| crystal | symmetry | system | method | result | expt. |
|---|---|---|---|---|---|
| Ru5GeSi4 | R-3m | - | SevenNet-l3i5 (machine-learned potential) | softest optical mode frequency at q = 0 (negative if unstable) 93.74 cm-1 | - |
| Li3VO4 | Pmn21 | - | DFT-PBEsol | softest optical mode frequency at q = 0 (negative if unstable) 141.4 cm-1; average electronic part of the relative permittivity 3.248; directionally averaged long-wavelength refractive index 1.802 | - |
| orthorhombic TiIrNi2Si8 | Cmmm, No. 65 | - | PET-OMat-S (machine-learned potential) | softest optical mode frequency at q = 0 (negative if unstable) -92.60 cm-1 | - |
| monoclinic Nb3W3C2N4 | Cm, No. 8 | - | SevenNet-0 (machine-learned potential) | softest optical mode frequency at q = 0 (negative if unstable) 49.17 cm-1 | - |
| tetragonal SrCaNb2O6 | P4/mmm, No. 123 | - | SevenNet-0 (machine-learned potential) | softest optical mode frequency at q = 0 (negative if unstable) -79.02 cm-1 | - |
| tetragonal Ba2ZrSnO6 | P4/mmm, No. 123 | biaxially strained by -1.2% in the (001) plane | DFT-PBEsol | softest optical mode frequency at q = 0 (negative if unstable) 88.88 cm-1; average electronic part of the relative permittivity 4.749; directionally averaged long-wavelength refractive index 2.179; extraordinary minus ordinary refractive index 0.003 | - |
| orthorhombic ZrSnSi2O8 | Immm, No. 71 | - | rigid-ion Morse (force field) | softest optical mode frequency at q = 0 (negative if unstable) -252.1 cm-1 | - |
| tetragonal SnO2 | P42/mnm, No. 136 | lattice parameters set to TiO2 values | DFT-PBEsol | softest optical mode frequency at q = 0 (negative if unstable) -176.4 cm-1; average electronic part of the relative permittivity 3.823; directionally averaged long-wavelength refractive index 1.955; extraordinary minus ordinary refractive index 0.048 | unstrained SnO2 (P42/mnm): refractive index = 2 (at 589 nm); unstrained SnO2 (cassiterite, P42/mnm): size of the birefringence = 0.098 (at 589 nm); unstrained SnO2 (rutile, P42/mnm): electronic permittivity = 4 (directional average) |
| hexagonal BN | P-6m2, No. 187 | - | rev-vdW-DF2 | softest optical mode frequency at q = 0 (negative if unstable) 48.77 cm-1 | - |
| orthorhombic ScV2CoH6 | Amm2, No. 38 | - | PET-OMat-S (machine-learned potential) | softest optical mode frequency at q = 0 (negative if unstable) -384.4 cm-1 | - |
| zinc-blende AlSb | - | biaxially strained by +3% in the (001) plane | DFT-r2SCAN | softest optical mode frequency at q = 0 (negative if unstable) 301.3 cm-1 | - |
| PtAu | P4/mmm | - | DFT-PBE | softest optical mode frequency at q = 0 (negative if unstable) 94.54 cm-1 | - |
| hexagonal TaNb2P3 | P-6m2, No. 187 | - | DFT-PBE | softest optical mode frequency at q = 0 (negative if unstable) 141.4 cm-1 | - |
| tetragonal Pb2ZrSnO6 | P4mm, No. 99 | - | MACE-MPA-0 (machine-learned potential) | softest optical mode frequency at q = 0 (negative if unstable) -65.41 cm-1 | - |
| trigonal Ga3AlP3Sb | P3m1, No. 156 | - | DFT-PBEsol | softest optical mode frequency at q = 0 (negative if unstable) 42.87 cm-1 | - |
| orthorhombic Li2AgCl3 | Immm, No. 71 | +2.4% biaxial strain parallel to (100), zero out-of-plane strain | DFT-PBEsol | softest optical mode frequency at q = 0 (negative if unstable) 31.96 cm-1; average electronic part of the relative permittivity 3.651; directionally averaged long-wavelength refractive index 1.911 | - |